DFT results

At the rev-vdW-DF2//r2SCAN+rVV10 level, the etch step (*O)3Si(SH) + HF(g) → (*O)3SiF + H2S(g) (HF replacing SH) on (101) surface of α-cristobalite SiO2 with a single-silanol density of 4.9 nm⁻² (lateral cell size: 1.63 nm²) (remark: r2SCAN+rVV10 missed its lab check on barriers) shows a barrier height ΔE‡ above the adsorbed pre-reaction complex of 1.36 eV, an energy of the transition state with respect to the infinitely separated reactants of 0.87 eV and a reverse barrier from the adsorbed products of 1.74 eV.

According to HSE06-D3(BJ)//r2SCAN+rVV10, the etch step (*Si)SiCl3 + *Si-Cl → *Si-*Si + SiCl4(g) (SiCl4 leaving, with a neighbour's Cl; once the site has reacted with 2 Cl2) on Si(100)-(2×1):Cl with one Cl on each dimer atom (in-plane supercell area: 1.18 nm2) (remark: r2SCAN+rVV10 missed its lab check on desorption; a better way to the gas may need less; includes the strain of a crowded layer) has a desorption energy of the volatile product of 0.29 eV.

According to HSE06 on r2SCAN geometries, a Zn atom (bonded to 4 O and 1 H; to 5 O without the defect; 1.85 Å from the defect) at an O vacancy holding one H (charge -1; as H on metal; the missing O was bonded to 3 Ga and 1 Zn; nearest metals Ga at 2.0 Å, Ga at 2.2 Å, Ga at 2.4 Å, Zn at 2.4 Å and Ga at 3.0 Å) in amorphous oxide with a metal composition of In:Ga:Zn = 1:3:2 (remark: such values missed their lab check; a learned potential made the glass; it may ionize in a larger cell; metals trap two of the electrons, and in HSE06 such forms are almost never as stable as charge +1; includes a lasting rearrangement of the glass) has a QCC C_Q for Zn-67 of 23.6 MHz.

According to r2SCAN, an O atom (bonded to 2 In and 2 Ga; 3.05 Å from the defect) at an O vacancy (charge 0; the missing O was bonded to 3 In; nearest metals In at 1.7 Å, In at 1.9 Å, In at 2.0 Å, Zn at 3.1 Å and Zn at 3.4 Å) in amorphous InGaZnO4 with a low mass density of 4.75 g cm⁻³ (remark: such values missed their lab check; a learned potential made the glass; the sign means little, as η is near 1) has a ¹⁷O QCC (C_Q) of 1.88 MHz and an electric field gradient asymmetry parameter of 0.91.

According to PBEsol, elemental ruthenium (Ru) (P6_3/mmc) (fully relaxed (11-22)[11-2-3] shear deformation) (remark: not checked against measurements) has a critical engineering shear strain at the stress peak of 17.5 %.

At the HSE06 on r2SCAN geometries level, an O atom (neighbours Ga at 1.85 Å (which has 3 O), Ga at 1.86 Å (4 O), Ga at 1.97 Å (5 O); 2.99 Å from the defect) at an O vacancy (charge +1; the missing O was bonded to 4 Ga; nearest metals Ga at 1.9 Å, Ga at 2.2 Å, Ga at 2.3 Å, Ga at 2.4 Å and Ga at 3.5 Å) in amorphous In-Ga oxide (In:Ga = 1:5) (remark: not checked against measurements; a learned potential made the glass; it may ionize in a larger cell; this form is never the stable one in HSE06) shows a ¹⁷O isotropic hyperfine coupling constant of -69.0 MHz, a principal value of A(¹⁷O) with the smallest magnitude of -61.6 MHz, a ¹⁷O HFC tensor principal value of intermediate magnitude of -62.0 MHz and a principal ¹⁷O hyperfine coupling constant of largest magnitude of -83.3 MHz.

At the LDA on r2SCAN+rVV10 geometries level, a vacuum-separated HfO2 (110) slab containing 8 cation planes and constructed from the cubic structure (space group Fm-3m) (clean surface) (remark: not checked against measurements; the film left that phase as it relaxed, and what it became depends on the search) shows a surface excess energy per unit area relative to the parent crystal, averaged over both sides of 1.516 J m⁻², an E − E(bulk monoclinic P21/c) of 590.7 meV per cation and a magnitude of the vacuum-level step across the film of 0.00 eV.

At the RPBE level, cluster of 5 Al atoms on Al(111) (prior to any reaction with the substrate) (remark: the same calculation in r2SCAN+rVV10 missed its lab check) shows an energy of the heaped or upright form less the flat-lying form of 0.35 eV.

At the r2SCAN on HSE06 geometries level, interstitial nitrogen (N_i) in wurtzite aluminium nitride (P6_3mc) (charge 0, spin 1/2, about Cs symmetry, nucleus: N with 4 Al at 1.86 to 1.91 Å, 2.8 Å from the atom with the most spin, mean of 2 alike) shows a quadrupolar coupling constant CQ for nitrogen-14 of -0.49 MHz and a Voronoi atomic spin population ρ of 0.017 electrons.

According to r2SCAN, substitutional copper on an tantalum site in a-TaC (mean value over the sites sampled) (remark: a learned potential made the glass) has an atoms-in-molecules (AIM) charge on Cu of 0.29 e, a VB(Cu) of 12.4 Å³, a local moment on the Cu atom of 0.0 μB and a nearest-neighbour distance from Cu of 2.06 angstrom.

According to r2SCAN+rVV10, adsorbed ZrCl4 on β-Si3N4(0001) terminated with 6.0 F plus 6.0 NH per nm² (molecular adsorption, coverage 0.67 nm⁻²) has a total Bader charge summed over the adsorbate atoms, net of nuclear charge of 0.03 e and a change in vacuum level on adsorption of 0.43 eV.

At the r2SCAN+rVV10 level, wurtzite AlN with Zn on 8.33% of the cation sites and V on 4.17% of the cation sites (stress-free, one quasi-random Al42Zn4V2N48 cell, uniform polarization reversal through the layered hexagonal structure) (remark: not checked against measurements) shows a ferroelectric switching energy barrier of 215.5 meV per formula unit, an energy difference between the reversed and initial states at fixed dopant positions of 4.1 meV per formula unit and a ferroelectric polarization Ps along c, half of the total reversal 2P_s of 133.8 μC/cm².

According to r2SCAN+rVV10, Hf(NO3)4 adsorbed on amorphous WO3 slab with a surface OH density of 4.1 per nm², modeling the native oxide on tungsten (1.46 nm² periodic slab model) (remark: one patch of a glass that a learned potential made) has a closest Hf···O contact, Hf of the molecule to O of the surface of 2.14 angstrom, a closest O···H contact, O of the molecule to H of the surface of 1.74 angstrom, a closest N···H contact, N of the molecule to H of the surface of 2.37 angstrom, a maximum relative elongation of the molecule's Hf–O bonds on adsorption of 5 % and a net charge of the adsorbed molecule by Bader charge analysis of -0.07 e.

According to collision theory for hard spheres 5 Å across, the gas-phase oxidative addition Ir(C2H4)(acac) + HCl → IrH(C2H4)(acac)Cl (acac: acetylacetonate) (remark: not checked against measurements; no saddle was found, and the real rate may be far lower; may be far slower at low pressure) has a base-10 logarithm of an upper limit to the limiting high-pressure rate constant k∞ in cm³ molecule⁻¹ s⁻¹ at 100 °C of -9.4, a base-10 logarithm of an upper limit to the limiting high-pressure rate constant k∞ in cm³ molecule⁻¹ s⁻¹ at 200 °C of -9.4, a base-10 logarithm of an upper limit to the limiting high-pressure rate constant k∞ in cm³ molecule⁻¹ s⁻¹ at 300 °C of -9.3 and a base-10 logarithm of an upper limit to the limiting high-pressure rate constant k∞ in cm³ molecule⁻¹ s⁻¹ at 400 °C of -9.3.

According to harmonic transition-state theory on RPBE//rev-vdW-DF2, fluorine transfer from adsorbed SiH3F to the Si-terminated (10-11) surface of hexagonal MoSi2 to form adsorbed SiH3 (remark: the reactant is unbound in this method, so this means little) has a log10(k1/s⁻¹), forward step, T = 200 °C of 1.1, a log10(k1/s⁻¹), forward step, T = 300 °C of 2.9 and a log10(k1/s⁻¹), forward step, T = 400 °C of 4.2.

At the rev-vdW-DF2 level, the dissociation of adsorbed BBr2 into adsorbed BBr and Br on Mo(321) (remark: this method missed its lab check) shows an activation energy from the adsorbed reactant of 0.04 eV.

According to r2SCAN+rVV10, the reaction GaMe3 → GaMe2* + Me* (GaMe3 = trimethylgallium) on amorphous Al2O3 with 7.2 OH/nm² (1.11 nm² periodic slab model) (remark: not checked against measurements; one patch of a glass that a learned potential made; other bonds change too; the slab has a lower form) has a reaction energy from the separated reactants to the adsorbed products of -0.67 eV.

According to PBE0-D3(BJ)//ωB97X-D3(BJ), the Fe(CO)3 + N2 dissociation channel of the isolated Fe(CO)3(N2) molecule (remark: not checked against measurements) has a BDE(0 K) of 0.67 eV.

At the rev-vdW-DF2 level, an ordered monolayer of the thiol C8H18S (R-SH → RS* + ½ H2, R = octyl) on bare Rh(111) (4.02 molecules per nm², 1 per cell) (remark: this kind of calculation missed its lab check) shows a monolayer height, measured from the uncoated surface's highest atom to the molecules' highest atom with H omitted of 9.0 angstrom.

According to B2GP-PLYP-D3(BJ)//ωB97X-D3(BJ), the gas-phase dissociation Ru(O2CH) → Ru + O2CH (remark: not checked against measurements; an atom's spin-orbit lowering may be too small) has a BDE(0 K) of 3.89 eV.

According to HISS, the boron-vacancy pair (BGe–VSi) in zinc-blende Si0.5Ge0.5 (alloy with ordered site occupancy, spin-only moment 2 μ_B at charge state -1, 1 μ_B at charge state -2) (remark: the spin is unsure; the pair isn't bound at some charges; such values missed their lab check) has an E_abs for electron photoemission to the conduction band from q = -2 (vertical) of 0.38 eV, a vertical emission energy for radiative hole capture at charge state -2 of 0.97 eV and a vertical excitation energy from the VBM to the defect level, initial charge state -1 of 1.33 eV.

At the PBE0-D3(BJ)//ωB97X-D3(BJ) level, dissociative electron attachment to gas-phase Cu(OH) giving OH⁻ and Cu (remark: not checked against measurements) shows a thermochemical threshold at 0 K of 1.34 eV.

At the RPBE//rev-vdW-DF2 level, TiF2 on the Al-terminated (110) surface of Al3Ti (remark: the same calculation in rev-vdW-DF2 missed its lab check) shows an energy of formation from Ti(s), HF(g) and H2(g) of -3.29 eV.

At the r2SCAN level, a silicon-for-germanium substitution (SiGe) in rutile germanium(IV) oxide shows a Bader charge on Si for defect charge state q = 0 of 3.34 e.

According to r2SCAN+rVV10, polar orthorhombic (Pca21) Hf0.5Zr0.5O2 with Sc on 12.5% of the cation sites and compensating vacancies on 3.12% of the O sites (mechanically free, single SQS configuration Hf14Zr14Sc4O62, uniform polarization flip, spacer layers turn polar and polar layers turn into spacers) (remark: not checked against measurements) has a ferroelectric switching energy barrier of 38.5 meV per formula unit, an energy difference between the reversed and initial states at fixed dopant positions of 28.2 meV per formula unit and a ferroelectric polarization Ps along c, half of the total reversal 2P_s of 40.6 μC/cm².

At the RPBE level, a single Ru adatom on Co(0001) under 3% of biaxial compression (remark: not checked against measurements) shows a minimum activation energy for surface diffusion by hopping of 0.099 eV.

At the DD-PBE0 on HSE06 geometries level, a carbon–silicon divacancy (VC–VSi) in 4H-carborundum (4H polytype, charge 0, spin 1, on the hexagonal site of Si and the quasi-cubic site of C, about Cs symmetry, nucleus: Si with 4 C at 1.83 to 1.90 Å, 1.83 Å from the atom with the most spin, mean of 2 alike) (remark: the ground state is unsure; the isotropic part lacks core polarization) shows a Si-29 contact hyperfine constant of 8.47 MHz and an A_dip(²⁹Si) (A∥ = A_iso + 2A_dip) of -0.38 MHz.

At the transition-state theory on optB88-vdW//r2SCAN+rVV10 level, the reaction Ru(EtCp)2 → C14H17Ru* + H* (by C-H scission, on the surface's metal atoms; Ru(EtCp)2 = bis(ethylcyclopentadienyl)ruthenium) at a full inhibitor layer of N,N-dimethylaniline (bound by PhNMe2 → C8H10N* + ½ H2; 2.2 per nm²) on pristine (100) surface of TiN (1.78 nm² supercell, gas pressure 10 Pa) (remark: not checked against measurements; a higher saddle may lie on the way; its electronic state is in doubt; with estimated vibrations) shows an Arrhenius activation energy for reaction from the adsorbed state (250 °C) of 3.04 eV and a log10 of the surface reaction rate constant relative to the adsorbed state, k in s⁻¹, T = 250 °C of -15.8.

At the transition-state theory on rev-vdW-DF2//r2SCAN+rVV10 level, the reaction aniline → NHPh* + H* (by N-H scission, opening one of the surface's Si-N bonds) on amorphous Si2N2O substrate exposing 1.7 NH2, 3.4 OH and 3.4 NH sites per square nanometer (1.18 nm² supercell, gas pressure 10 Pa) (remark: this method missed its lab check on sticking probabilities; its edge-sharing tetrahedra may be unusually reactive; one patch of a glass that a learned potential made; the slab has a lower form; with estimated vibrations) shows a log10 of the surface reaction rate constant relative to the adsorbed state, k in s⁻¹, T = 250 °C of -2.3.

According to PBEsol, substitutional Si on the W site at the 1/2⟨111⟩ 71° mixed dislocation in wolfram (W) (Im-3m) (slip vector 1/2⟨111⟩ on (110), line sense along ⟨111⟩, one defect per 8.2 Å of dislocation length) (remark: the same calculation in r2SCAN missed its lab check) has a binding energy to the dislocation (positive = attractive) of 1.38 eV.

According to ωB97M-V/C-PCM//B3LYP-D4, the breaking of the Si-C bond in a cluster model of SiC or SiCO, Si(OH)F2-CH2SiH3, by H2O in the aqueous phase (+3 explicit H2O, pure H2O, associative) (remark: this method missed its lab check) has a Gibbs free energy of the reactant complex relative to the separated reactants at 25 °C of 17.8 kJ/mol, a Gibbs free energy of the intermediate (adduct) relative to the separated reactants at 25 °C of 35.0 kJ/mol, a TS2 free energy relative to the reactants at infinite separation (Si-C breaking, transfer of 2 H, T = 25 °C) of 168.0 kJ/mol and a Gibbs energy ΔG of the post-reactive complex relative to the reactants at infinite separation (25 °C) of -63.1 kJ/mol.

According to PBEsol ΔSCF on HSE06 geometries, an In atom (bonded to 5 O at 2.05 to 2.17 Å; 2.2 Å from the defect's centre; 1.1 Å into the amorphous In3GaZn2O8 from the interface) at an O vacancy (charge +2; 0.1 Å into the amorphous In3GaZn2O8 from the interface) in a stack of amorphous Al2O3 on amorphous In3GaZn2O8 (remark: atoms' shifts narrowly missed their lab check; one small model of the interface; includes a wider rearrangement of the stack; atoms move off their sites) has an In 3d CLS vs. mean BE inside defect-free a-In3GaZn2O8 of 0.35 eV, a ΔE_init(In 3d) relative to the mean binding energy inside defect-free a-In3GaZn2O8 of 0.19 eV and a screening contribution to the In 3d binding-energy shift with respect to the average inside the a-In3GaZn2O8 without the defect of 0.16 eV.